optB88-vdW predicts that rhombohedral ordered InSe0.5S0.5 (R3m) has an energy of formation of -0.63 eV per atom.